1. orthorhombic BaGeO3: r2SCAN with HSE06 band edges (remark: only lower bounds) p-type pinning energy E_pin(p) − E_VBM 1.17 eV, n-type doping limit (E_CBM − E_F) 0.52 eV
2. GeSeS (P21/c): r2SCAN+rVV10 with HSE06 band edges p-type pinning energy E_pin(p) − E_VBM -0.04 eV, n-type doping limit (E_CBM − E_F) -0.15 eV
3. Sr2TeF2 (I4/mmm): r2SCAN with HSE06 band edges p-type pinning energy E_pin(p) − E_VBM -0.40 eV, n-type doping limit (E_CBM − E_F) -0.26 eV
4. MgBeSi2P4 (I-4): r2SCAN with HSE06 band edges p-type pinning energy E_pin(p) − E_VBM 0.79 eV, n-type doping limit (E_CBM − E_F) -0.23 eV
5. ZnTaO3F (P-1): r2SCAN with HSE06 band edges (remark: only lower bounds) p-type pinning energy E_pin(p) − E_VBM 2.44 eV, n-type doping limit (E_CBM − E_F) 1.40 eV
6. Y(CN2)F (P2_1/m): r2SCAN with HSE06 band edges p-type pinning energy E_pin(p) − E_VBM 2.10 eV, n-type doping limit (E_CBM − E_F) 0.42 eV
7. Rb2TbYO4 (P-3m1): r2SCAN with HSE06 band edges (remark: only lower bounds) p-type pinning energy E_pin(p) − E_VBM 0.37 eV, n-type doping limit (E_CBM − E_F) 1.32 eV
8. wurtzite-derived ZnSiN2: r2SCAN with HSE06 band edges p-type pinning energy E_pin(p) − E_VBM 1.45 eV, n-type doping limit (E_CBM − E_F) 0.75 eV
9. CdTe (cadmium telluride) (P6_422): r2SCAN+rVV10 with HSE06 band edges p-type pinning energy E_pin(p) − E_VBM -0.06 eV
10. LaGeBO5 (P3_1): r2SCAN with HSE06 band edges p-type pinning energy E_pin(p) − E_VBM 1.48 eV, n-type doping limit (E_CBM − E_F) 1.94 eV
11. BaSbO2Cl (Cmcm): r2SCAN with HSE06 band edges (remark: only lower bounds) p-type pinning energy E_pin(p) − E_VBM 0.45 eV, n-type doping limit (E_CBM − E_F) 0.78 eV
12. Ca(OH)Cl (P6_3mc): r2SCAN with HSE06 band edges (remark: only lower bounds) p-type pinning energy E_pin(p) − E_VBM 1.22 eV, n-type doping limit (E_CBM − E_F) 1.92 eV
13. CaTi2O5 (Pbam): r2SCAN with HSE06 band edges p-type pinning energy E_pin(p) − E_VBM 1.59 eV
14. Ca3SiO (Imma): r2SCAN with HSE06 band edges p-type pinning energy E_pin(p) − E_VBM -0.77 eV, n-type doping limit (E_CBM − E_F) -0.41 eV
15. YMoB4 (yttrium molybdenum boride) (Pbam): r2SCAN with HSE06 band edges p-type pinning energy E_pin(p) − E_VBM -1.43 eV, n-type doping limit (E_CBM − E_F) -1.10 eV
16. Bi3Ga5O12 (Ia-3d): r2SCAN with HSE06 band edges p-type pinning energy E_pin(p) − E_VBM 0.83 eV, n-type doping limit (E_CBM − E_F) 1.80 eV
17. SrBe2N2 (strontium beryllium nitride) (I4/mcm): r2SCAN with HSE06 band edges p-type pinning energy E_pin(p) − E_VBM 0.39 eV, n-type doping limit (E_CBM − E_F) -0.96 eV
18. cubic CsK2Sb: r2SCAN+rVV10 with HSE06 band edges p-type pinning energy E_pin(p) − E_VBM -0.45 eV, n-type doping limit (E_CBM − E_F) 0.57 eV
19. Sr2GeO4 (P2_1/c): r2SCAN with HSE06 band edges p-type pinning energy E_pin(p) − E_VBM 1.19 eV, n-type doping limit (E_CBM − E_F) 0.79 eV
20. Li2O2 (lithium oxide) (C2/m): r2SCAN with HSE06 band edges (remark: only lower bounds) p-type pinning energy E_pin(p) − E_VBM -0.08 eV, n-type doping limit (E_CBM − E_F) 2.47 eV
21. YAl3N4 (yttrium aluminum nitride) (Cm): r2SCAN with HSE06 band edges (remark: only lower bounds) p-type pinning energy E_pin(p) − E_VBM 0.94 eV, n-type doping limit (E_CBM − E_F) -0.29 eV
22. Ca5Bi3F (calcium bismuth fluoride) (I4/mcm): r2SCAN+rVV10 with HSE06 band edges p-type pinning energy E_pin(p) − E_VBM -0.95 eV, n-type doping limit (E_CBM − E_F) -0.61 eV
23. Mg2HgS3 (Fdd2): r2SCAN with HSE06 band edges p-type pinning energy E_pin(p) − E_VBM 0.46 eV, n-type doping limit (E_CBM − E_F) 0.03 eV
24. Cu2Al2Te3S (C2): r2SCAN+rVV10 with HSE06 band edges p-type pinning energy E_pin(p) − E_VBM -0.15 eV, n-type doping limit (E_CBM − E_F) 1.14 eV